Simulation summary

Formula & Symmetry & Theory & Enthalpy of formation [eV/atom] \\
\hline
NaTaTe2 & P21/m & r2SCAN+rVV10 & -0.63 \\
La3GaHf5Se3S10 & C2/m & DFT (r2SCAN) & -1.88 \\
Fe20Ge3B6 & Fm-3m & DFT (r2SCAN) & -0.10 \\
B2SeS & R3m & HSEsol & -0.34 \\